{"formula": "Rh₅CoY₆", "sg": "Cmmm", "xc": "r2SCAN meta-GGA", "minimum Y–Co interatomic distance [angstrom]": 2.95, "minimum Y–Rh interatomic distance [angstrom]": 2.95}